Simulation summary

Within DFT (r2SCAN), Ni incorporated on the La sublattice in A-lanthanum(III) oxide (spin magnetic moments of 2 and 1 μB in charge states -1 and -2, respectively, metastable in charge state -2) (remark: it has rearranged away from the named sites; one vibration describes it poorly; the carrier changes its orbital on the way; such barriers missed their lab check, and real ones can be far lower) is found to have a non-radiative electron-capture barrier by Marcus theory, starting from charge state -1 of 0.00 eV.
A surface O atom (bonded to 2 Hf, and to C of the adsorbate; 0.1 Å above the adsorbate-free surface's top heavy atom) beside intact adsorbed W(CO)6 on HfO2(-111) (monoclinic, clean surface) (surface concentration Γ = 0.76 nm⁻²) was studied in HSE06 ΔSCF on r2SCAN+rVV10 geometries (remark: its lab check passed, but had no case like this), where its BE(O 1s) relative to E_vac of the surface prior to adsorption (single-line experimental calibration) equals 536.73 eV and its O 1s chemical shift referenced to the substrate's own O 1s line equals 1.24 eV.